{"compound": "CaPdAgIn", "space_group": "No. 216", "method": "r2SCAN meta-GGA", "absorption of a small sphere in water (400 to 700 nm) [μm²/μm³]": 41, "absorption of a small sphere in water (700 to 1350 nm) [μm²/μm³]": 3.0}
{"compound": "YNi2Zn", "space_group": "No. 194", "method": "r2SCAN meta-GGA", "absorption of a small sphere in water (400 to 700 nm) [μm²/μm³]": 21, "absorption of a small sphere in water (700 to 1350 nm) [μm²/μm³]": 5.4}
{"compound": "Nb2CoNi3", "space_group": "No. 194", "method": "r2SCAN meta-GGA", "absorption of a small sphere in water (400 to 700 nm) [μm²/μm³]": 12, "absorption of a small sphere in water (700 to 1350 nm) [μm²/μm³]": 3.0}
{"compound": "Hf2ZrB6", "space_group": "No. 191", "method": "r2SCAN meta-GGA", "absorption of a small sphere in water (400 to 700 nm) [μm²/μm³]": 13, "absorption of a small sphere in water (700 to 1350 nm) [μm²/μm³]": 4.8}
{"compound": "Ti3GeN2", "space_group": "No. 194", "method": "r2SCAN meta-GGA", "absorption of a small sphere in water (400 to 700 nm) [μm²/μm³]": 20, "absorption of a small sphere in water (700 to 1350 nm) [μm²/μm³]": 2.8}
{"compound": "Sr2Pd3Au", "space_group": "No. 166", "method": "r2SCAN meta-GGA", "absorption of a small sphere in water (400 to 700 nm) [μm²/μm³]": 21, "absorption of a small sphere in water (700 to 1350 nm) [μm²/μm³]": 6.0}
{"compound": "La2Ni4PdGe3", "space_group": "No. 115", "method": "r2SCAN meta-GGA", "absorption of a small sphere in water (400 to 700 nm) [μm²/μm³]": 21, "absorption of a small sphere in water (700 to 1350 nm) [μm²/μm³]": 6.7}
{"compound": "SrAcPt2", "space_group": "No. 38", "method": "r2SCAN meta-GGA", "absorption of a small sphere in water (400 to 700 nm) [μm²/μm³]": 14, "absorption of a small sphere in water (700 to 1350 nm) [μm²/μm³]": 8.3}
{"compound": "Nb2MoIr", "space_group": "No. 123", "method": "r2SCAN meta-GGA", "absorption of a small sphere in water (400 to 700 nm) [μm²/μm³]": 9.9, "absorption of a small sphere in water (700 to 1350 nm) [μm²/μm³]": 2.9}
{"compound": "MgSc8S4", "space_group": "No. 87", "method": "r2SCAN meta-GGA", "absorption of a small sphere in water (400 to 700 nm) [μm²/μm³]": 24, "absorption of a small sphere in water (700 to 1350 nm) [μm²/μm³]": 8.5}
{"compound": "GdTaSi", "space_group": "P4/nmm", "method": "r2SCAN meta-GGA", "absorption of a small sphere in water (400 to 700 nm) [μm²/μm³]": 12, "absorption of a small sphere in water (700 to 1350 nm) [μm²/μm³]": 5.4}
{"compound": "TiNbPd", "space_group": "P-3m1", "method": "r2SCAN meta-GGA", "absorption of a small sphere in water (400 to 700 nm) [μm²/μm³]": 11, "absorption of a small sphere in water (700 to 1350 nm) [μm²/μm³]": 3.0}